Computed values

1. KTcO3 in P21/m, neutral O vacancy (4-fold site), 30-atom cell: DFT-r2SCAN theoretical widest band gap in the vicinity of the Fermi level 1.126 eV, theoretical gap between the highest occupied and lowest unoccupied levels 1.126 eV
2. Gd-Cu-Cd compound GdCuCd in P-62m, (10-10) face, 19.2 Å slab: DFT-HSE06 D(E) averaged from about 0.2 eV below to about 0.2 eV above EF 0.588 states/eV per atom, spin polarization P close to the Fermi level 27.02 %, maximum site-projected spin moment 7.408 Bohr magnetons
3. La-Ir-Ag-Zn compound La2IrAgZn in P-1, neutral zinc-on-lanthanum antisite defect (3-fold site), supercell of 30 atoms: DFT-PBEsol D(E) averaged from about 0.4 eV below to about 0.4 eV above EF 0.662 states/eV per atom
4. AgAsLi2S4(100) slab in I-42m, 5.5 Å slab: DFT-HSE06 theoretical energy gap 3.2 eV